Computed values

According to r2SCAN, the (001) surface of BaKO<sub>24</sub>Si<sub>8</sub>Ti<sub>4</sub> (space group C2/m) has a WF of 2.72 eV.
At the r2SCAN level, the (111) surface of L12 AlZr<sub>3</sub> shows a WF of 4.11 eV.
At the r2SCAN level, the (113) surface of AgGa<sub>3</sub>Mg<sub>6</sub> (space group P2<sub>1</sub>/m) shows a WF of 3.84 eV.
According to r2SCAN, the (112) surface of RuSiTa (space group Pnma) has a WF of 4.64 eV.
At the r2SCAN level, the (101) surface of Fe<sub>8</sub>Ga (space group I4/mmm) shows a WF of 4.04 eV.
According to r2SCAN, the (113) surface of Ir<sub>7</sub>Ta (space group P4/mmm) has a WF of 5.20 eV.
According to r2SCAN, the (211) surface of AlHfZn<sub>2</sub> (space group P4/mmm) has a WF of 3.97 eV.
At the r2SCAN level, the (011) surface of BiLa<sub>3</sub>Ni (space group Pnma) shows a WF of 2.71 eV.
According to r2SCAN, the (11-20) surface of C<sub>3</sub>O<sub>2</sub>W<sub>4</sub> (space group R-3m) has a WF of 4.74 eV.
According to r2SCAN, the (0001) surface of N<sub>36</sub>NaSi<sub>18</sub>Ti<sub>2</sub>W<sub>7</sub> (space group P-6m2) has a WF of 3.60 eV.
At the r2SCAN level, the (103) surface of Ir<sub>2</sub>O<sub>6</sub>Pd (space group P4<sub>2</sub>/mnm) shows a WF of 5.79 eV.
According to r2SCAN, the (001) surface of As<sub>2</sub>Hf<sub>3</sub> (space group Pnma) has a WF of 3.74 eV.
According to r2SCAN, the (11-22) surface of Hf5InSb3 (space group P63/mcm) has a WF of 4.04 eV.
According to r2SCAN, the (211) surface of CsCl-type PdY has a WF of 3.07 eV.
At the r2SCAN level, the (0001) surface of BNZr<sub>2</sub> (space group R-3m) shows a WF of 4.62 eV.
According to r2SCAN, the (101) surface of Ba4Sm2Cu5NbO14 (space group P4/mbm) has a WF of 4.22 eV.
At the r2SCAN level, the (010) surface of RhPbBi (space group Fmmm) shows a WF of 3.92 eV.
According to r2SCAN, the (101) surface of B<sub>2</sub>C<sub>2</sub>La (space group P4/mbm) has a WF of 2.58 eV.
According to r2SCAN, the (112) surface of AsNiTa (space group Pnma) (ISPIN = 1) has a WF of 4.48 eV.
According to r2SCAN, the (001) surface of CPSiThV<sub>2</sub> (space group P4/mmm) has a WF of 2.71 eV.
According to r2SCAN, the (0001) surface of C<sub>2</sub>O<sub>3</sub>Zr<sub>4</sub> (space group R-3m) has a WF of 4.54 eV.
At the PBEsol level, the (001) surface of AcRu2Ge2 (space group I4/mmm) shows a WF of 2.17 eV.
At the r2SCAN level, the (331) surface of CuNi<sub>2</sub>Si (space group Fm-3m) (ISPIN = 1) shows a WF of 4.71 eV.
According to r2SCAN, the (10-10) surface of C<sub>3</sub>NbSnYZr<sub>2</sub> (space group P6<sub>3</sub>mc) has a WF of 3.31 eV.